DFT results

Q: What does PBEsol give for MgCd2S3 (P-3m1) (+3% biaxial strain in the (0001) plane)?
A: The volume per atom is 19.6 Å3/atom.

Task: estimate the PBEsol+DMFT result for WPd₂ (Immm, orthorhombic) (+3% (001) biaxial strain).
Answer: maximum PM-phase persistent d-shell moment 0.020 μB, max. d-shell μ_inst 0.810 μB and quasiparticle mass enhancement 1.020

Q: What does TASK give for Lu₂C₃N₆ (R32, rhombohedral) (+0.75% (101̄0) biaxial strain)?
A: The calculated minimum direct band gap is 5.074 eV.

Task: estimate the HSE06+D3(BJ) result for V₃Se₂ (I4/mmm, tetragonal) (cell parameters taken from V₃Te₂) (remark: without LO-TO splitting).
Answer: highest phonon wavenumber at q = 0 (without LO–TO splitting) 397 cm^-1

Task: estimate the r2SCAN+rVV10 result for AgInSn (Ima2, orthorhombic).
Answer: volume per atom 22.5 Å3/atom

Q: What does AFQMC give for GaP?
A: The energy of cohesion is 3.757 eV/atom.
Experimentally, GaP (F-43m) has a cohesive energy of 3.56 eV per atom (bulk 3D crystal).

Q: What does HSE06 give for ZrMn2O6 (P-31m) (remark: not the ground state)?
A: The largest single-site spin moment (m_max) is 2.709 μB.

Task: estimate the LDA result for ScAgIn₂ (Fm3̄m, cubic).
Answer: lowest ω_opt(Γ) (< 0 if imaginary) 93.49 cm^-1